We ran GGA-PBE on RuCoIr2Si8 (P2/m, monoclinic) (uniaxial strain ε = -3% along [010]) and found that its density of states within about 0.4 eV of the Fermi energy is 0.422 states/eV per atom, its E(ε) − E(0) is 2.317 meV per atom and its σ (uniaxial, tension positive) is -1.750 GPa.